Simulation summary

Task: estimate the PBE result for an InGaAsSb(11-20) slab in R3m (4.4 Å film).
Answer: E_vac − E_CBM 3.75 eV